First-principles data

Compound  System  Functional  Remark  Result
a free-standing (110) film of 8 cation layers cut from polar orthorhombic (Pca21) HfO2  polar axis c, with 3 H2O taken up on each face per 36 Å² cell  r2SCAN+rVV10  not checked against measurements  average bond length in cation layer 1 from the surface (averaged over both surfaces) 2.125 Å; average bond length in cation layer 2 from the surface (averaged over both surfaces) 2.122 Å; average bond length in cation layer 3 from the surface (averaged over both surfaces) 2.130 Å; average bond length in cation layer 4 from the surface (averaged over both surfaces) 2.129 Å
Pca2_1 ZrO2 (010) slab in vacuum (8 cation layers)  polar axis c, with 2 × (O replaced by 2 F) on each face per 27 Å² cell  r2SCAN+rVV10  not checked against measurements  average bond length in cation layer 1 from the surface (averaged over both surfaces) 2.110 Å; average bond length in cation layer 2 from the surface (averaged over both surfaces) 2.143 Å; average bond length in cation layer 3 from the surface (averaged over both surfaces) 2.142 Å; average bond length in cation layer 4 from the surface (averaged over both surfaces) 2.144 Å
a free-standing (101) film of 5 cation layers cut from tetragonal (P42/nmc) Hf0.5Zr0.5O2  indexed on a 3.6 × 3.6 × 5.2 Å cell, Hf and Zr in alternate planes, with 3 H2O taken up on each face per 45 Å² cell  r2SCAN+rVV10  not checked against measurements; it may have no barrier to the lower form; sensitive to the arrangement of H; only metastable  avg. bond length (cation layer no. 1 from the higher-vacuum-level surface) 2.112 Å; avg. bond length (cation layer no. 2 from the higher-vacuum-level surface) 2.132 Å; avg. bond length (cation layer no. 3 from the higher-vacuum-level surface) 2.141 Å; avg. bond length (cation layer no. 4 from the higher-vacuum-level surface) 2.134 Å; avg. bond length (cation layer no. 5 from the higher-vacuum-level surface) 2.113 Å